[r2SCAN] orthorhombic B2Ru, vanadium substituting for ruthenium, 1 in 8: substitution energy = -1.0 eV
[PET-OMat-S (machine-learned potential)] Ca2MgAg4Al3 intermetallic (P-4m2), Ga(Mg) defect, 1 in 4: substitution energy = 0.0 eV
[HSE06] A15 Mo3Sn, Lu(Mo) defect, 1 in 24: density of states within about 0.4 eV of the Fermi level = 0.441 states/eV per atom
[PBEsol] VCoPtPd intermetallic (I-4m2), Ir(Co) defect, 1 in 8 (remark: doubtful): substitution energy = -0.2 eV
[HSE12] Ge7Si3Sn6 (Pm), Ge(Sn)^× defect (site 3 of 6), 32-atom cell: calculated gap between filled and empty levels = 0.068 eV
[mBEEF] Hf2ZrNi (P4/mmm), (110) surface, 6.7 Å film (remark: doubtful: it includes the strain energy of another functional's geometry): surface energy = 1.7 J/m²
[SOGGA] magnesium aluminum boride Mg3AlB8 (P6/mmm), Al(Mg)^× defect (site 1 of 2), 48-atom cell, from the pure elements: formation energy = -0.2 eV
[LDA] HfAu5 (C2/m), (110) surface, 14.4 Å film: density of states within about 0.2 eV of the Fermi level = 0.404 states/eV per atom